Computed values

[ωB97M-V//ωB97X-D3(BJ)] vapor-phase elimination of atomic H from SiHClI2 to give SiClI2 (remark: not checked against measurements): bond cleavage energy at 0 K = 3.66 eV